1. LiMg$_{2}$AlSe$_{4}$ in I$\bar{4}$, no. 82: r2SCAN (remark: doubtful) directionally averaged hole effective mass (harmonic mean) 0.674 m₀
2. CsCl2 in I4/mmm: r2SCAN+D4 total (electronic + ionic) dielectric constant 9.2
3. GaAlTeS in P3m1, no. 156: rev-vdW-DF2 calculated minimum direct band gap 0.824 eV
4. LaZn$_{4}$Pd in F$\bar{4}$3m, no. 216: revTPSS formation energy -0.31 eV per atom
5. Cs3Sc2AlSb3H3 in R3: PBEsol VRH shear modulus G 8.81 GPa, Hill-averaged Young's modulus 23.36 GPa, C11 44.32 GPa, C12 25.75 GPa, C13 13.73 GPa
6. CaZnGe in F$\bar{4}$3m, no. 216: HSE06 formation energy -0.35 eV per atom
7. LaGaSe2 in P21: PBEsol a-axis lattice constant 4.054 Å, unit cell dimension b 6.834 Å, c-axis lattice parameter 7.201 Å, calculated density 6.352 g/cm^3, avg. NN distance r$_{NN}$ 2.707 Å, ∠(a, c) of the conventional cell 106.2 °
8. NiPt2Co in P4/mmm: r2SCAN (remark: doubtful: the cell and its end members may not have kept one structure) Ni$_{3}$Co–Pt$_{3}$Co mixing energy (Pm$\bar{3}$m endmembers as reference) -59.30 meV atom⁻¹